formula  space group  case  theory  result
BaCrS2  P4/nmm  -  PBEsol+DMFT  largest screened d-shell local moment in the paramagnetic phase 3.823 μ_B; largest instantaneous d-electron local moment 3.958 μ_B
Fe2Ir3Zn  P4/mmm  -  PBEsol+DMFT  largest screened d-shell local moment in the paramagnetic phase 1.250 μ_B; largest instantaneous d-electron local moment 2.143 μ_B; effective mass enhancement 2.159
Fe4GaV2W  Pmmm  -  PBEsol+DMFT  largest screened d-shell local moment in the paramagnetic phase 1.441 μ_B; largest instantaneous d-electron local moment 2.101 μ_B
MoS8VW2  Imm2  As_S (site 3 of 4), substitution level 1/16  PBEsol+DMFT  largest screened d-shell local moment in the paramagnetic phase 0.280 μ_B; largest instantaneous d-electron local moment 1.795 μ_B
Ni4RuTa  F-43m  -  PBEsol+DMFT  largest screened d-shell local moment in the paramagnetic phase 0.292 μ_B; largest instantaneous d-electron local moment 1.537 μ_B
Co2Cu2MoNb3  P4mm  -  PBEsol+DMFT  largest screened d-shell local moment in the paramagnetic phase 0.336 μ_B; largest instantaneous d-electron local moment 1.780 μ_B; effective mass enhancement 1.348
Fe5Al8  I-43m  Cr substituting for Fe (13-fold site), 1 in 10  PBEsol+DMFT  largest screened d-shell local moment in the paramagnetic phase 2.448 μ_B; largest instantaneous d-electron local moment 2.987 μ_B
NbO4Ti(110) surface  I41md  t_film = 9.4 Å  PBEsol+DMFT  largest screened d-shell local moment in the paramagnetic phase 0.190 μ_B; largest instantaneous d-electron local moment 1.439 μ_B